Simulation summary

| Compound | Symmetry | Case | Method | Remark | Largest single-site spin moment (m_max) [Bohr magnetons] |
|---|---|---|---|---|---|
| Mn2TiS4 | Cm, no. 8 | (010)-oriented surface, film 8.0 angstroms in thickness | DFT-HSE06 | - | 4.181 |
| RbMgMnCl6 | C2, no. 5 | - | DFT-HSE06 | - | 3.853 |
| CrAsTe | Pca21, no. 29 | (100)-oriented surface, film 9.4 angstroms in thickness | DFT-r2SCAN | - | 3.202 |
| Ba2CN2BrI | Cm, no. 8 | neutral antisite N on the Br sublattice, 28 atoms per supercell | TASK | doubtful: differences from other cells or methods may come from unequal k-meshes, smearings or other settings | 1.276 |
| α-tellurium(IV) oxide | P41212, no. 92 | substitutional W on the Te site, 1-in-8 replacement | DFT-PBEsol | doubtful: differences from other cells or methods may come from unequal k-meshes, smearings or other settings | 0.767 |
| BaCaCoN2 | C2/m, no. 12 | - | DFT-HSE06 | - | 1.033 |
| MgCrO3 | R-3 | - | HSEsol | - | 1.968 |
| Ruddlesden-Popper dibarium stannate | - | substitutional Na on the Sn site, 1-in-5 replacement | DFT-r2SCAN | doubtful: differences from other cells or methods may come from unequal k-meshes, smearings or other settings | 0.737 |
| RbCrCl3 | C2/c, no. 15 | (100)-oriented surface, film 12.0 angstroms in thickness | HSEsol | not the ground state | 3.605 |
| MnAu3 | - | (0001) thin film, thickness of about 9 Å, with substitution of the outermost Au by Pd | DFT-r2SCAN | - | 4.510 |
| manganese fluorotitanate (MnTiF6) | R-3, no. 148 | - | r2SCAN+rVV10 | - | 4.390 |
| Sr2RuAlO6 | Fm-3m, no. 225 | - | N12 | not the ground state; doubtful: the moment doesn't fit the electron count, so bands are partly filled on this k-mesh | 1.700 |
| CuCo2As2O8 | P-1, no. 2 | (001)-oriented surface, film 12.4 angstroms in thickness | HISS | - | 2.701 |
| MnGe2Cl6 | C2/m, no. 12 | - | DFT (LDA) | - | 4.542 |
| Ti5Mn4Cu | P4/mmm | (101) surface, 11.6 Å film | DFT-PBEsol | - | 3.331 |
| Ra2LaOsO6 | Fm-3m | - | TM | not the ground state | 2.041 |